DFT results

| compound | symmetry | case | functional | remark | result |
|---|---|---|---|---|---|
| Sr2PbGe2 | Cmmm | - | vdW-DF2 | - | density of states N(E) averaged over approximately E_F ± 0.4 eV 0.391 states/eV per atom |
| SrScSn | - | (100) thin film, approximately 7 Å thick, indexed in the unit cell of the ordered structure | hybrid DFT (HSE06) | - | E_vac − E_F 3.17 eV |
| In3AgGa4S8 | P4/m | - | DFT (PBEsol) | doubtful | imaginary part of the refractive index at 589 nm 0.567 |
| WTi2O6 | - | (10-10) thin film, around 13 Å in thickness, indices relative to the ordered structure's axes, outermost Ti exchanged for Mo | DFT (PBEsol) | - | mean nearest-neighbour (NN) spacing 1.925 Å; vertical height h between the lowest and highest atoms 11.27 Å; d_NN between a substituted site and the rest of the film 1.911 Å |
| InGa5Se5S | Cm | - | HSE06+D3(BJ) | - | theoretical max. energy gap near E_F 1.793 eV; theoretical energy separation between the highest filled and lowest empty states 1.793 eV |
| Rb4Hg2O | C2/m | (110) surface, 8.2 Å film | hybrid DFT (HSE06) | - | E_vac − E_F 1.81 eV |
| Rh3CuGa4 | I4/mmm | - | DFT (r2SCAN) | - | enthalpy of formation -0.53 eV/atom |
| Ti2TaW2Mo4 | C2/m | (0 0 1) surface plane, t_film = 20.1 Å | EV93 | - | density of states N(E) averaged over approximately E_F ± 0.2 eV 0.836 states/eV per atom |
| Hf3PTe3 | P2_1/m | neutral Hf vacancy (12-fold site), supercell of 28 atoms | DFT (r2SCAN) | - | average outward movement of the atoms coordinating the defect site -0.044 Å; displacement d_max of the most displaced host atom 0.141 Å |
| K2LiNiF6 | Fm-3m | Rb substitutional on K, sublattice concentration 1/6 | DFT (PBEsol) | - | density of states N(E) averaged over approximately E_F ± 0.4 eV 0.273 states/eV per atom; spin polarization ratio near the Fermi energy 90.18 %; total spin moment per cell 3 Bohr magnetons; highest spin moment of any atom 0.816 Bohr magnetons |
| CoPdNi5 | R3m | (11-20) surface, 3.8 Å film | vdW-DF-C09 | - | magnetization M 0.85 μB per atom |
| ZrPdSi | Pnma | As substituting for Si, 1 in 8 | DFT (r2SCAN) | - | substitution energy E_sub -0.12 eV |
| SbPS | P1 | - | r2SCAN+rVV10 | - | atomic volume 26.3 Å3/atom |
| HgMnF6 | R-3 | neutral Mn vacancy, 32-atom cell | PBEsol+DMFT | - | long-time d-shell moment in the paramagnet (maximum over sites) 2.957 Bohr magnetons; maximum instantaneous local moment of a d shell 3.119 Bohr magnetons |
| SrCuGe | P6_3/mmc | - | r2SCAN+SOC | - | density of states N(E) averaged over approximately E_F ± 0.2 eV 0.745 states/eV per atom |
| Ba2PdGe | R3m | (11-20) surface, 9.0 Å film | PET-MAD-S 1.6 (machine-learned potential) | - | surface energy per unit area 0.54 J m-2 |
| Mg6IrBi2 | P31m | neutral Mg vacancy (8-fold site), supercell of 27 atoms | mBEEF | - | density of states N(E) averaged over approximately E_F ± 0.4 eV 0.339 states/eV per atom |
| GeS2 | Fdd2 | (010) surface, 15.0 Å film | hybrid DFT (HSE06) | - | ionization potential 6.99 eV |
| Ga4Al2PSb2As3 | P1 | - | hybrid DFT (HSE06) | - | E_mix (ref. Ga4Al2PAs5 and Ga4Al2PSb5, both R3) 13.78 meV atom⁻¹ |
| Ca2Mg4Zn | - | (0001) thin film, around 15 Å in thickness, indices relative to the ordered structure's axes, outermost Mg exchanged for Ag | DFT (LDA) | doubtful | density of states N(E) averaged over approximately E_F ± 0.2 eV 0.595 states/eV per atom |
| LaYO4 | Cm | (0 1 0) surface plane, t_film = 5.9 Å | DFT (r2SCAN) | - | theoretical band gap 2.90 eV |
| Cr4Ga | I4/m | vanadium substitutional on Cr, V doping level: 8.33% | mBEEF | doubtful: the average over energy may be far from the value at the Fermi level itself, and can even change the other way | density of states N(E) averaged over approximately E_F ± 0.4 eV 0.685 states/eV per atom |
| Ba2Cd2SeS3O16 | P1 | - | DFT (PBEsol) | - | E_mix (ref. BaCdS2O8 and BaCdSe2O8, both R-3) 2.010 meV atom⁻¹ |
| CdZnGe2O6 | C2/c | - | SevenNet-0 (machine-learned potential) | - | polycrystalline shear modulus in the Voigt-Reuss-Hill approximation 32.66 GPa; modulus of elasticity (Hill average) 84.91 GPa; polycrystalline Poisson's ratio ν (Hill average) 0.300; v_L (polycrystal) 4.742 km s⁻¹; transverse wave speed c_T in a polycrystalline solid 2.535 km s⁻¹; elastic Debye temperature θ_D 352.4 K |